crystal, system, functional, remark, mean Ti polar displacement ⟨ua⟩ [Å], mean polar off-centring of titanium along the b axis [Å], average polar shift of Ti in the c direction [Å]
"TiO2:Al (rutile, 2 Al_Ti + 1 V_O in 16 f.u.)", "lowest arrangement found, (110) film at -1% biaxial strain, space group Fmm2, the ideal rutile cell's axes a ≤ b", DFT-PBEsol, not checked against measurements; the rutile cell can't hold a distortion that may lower it; functionals disagree on how polar it is; for one orientation of the dopants; undoped rutile TiO2 comes out much too soft; includes local shifts around the defects, 0.016, 0.016, 0.000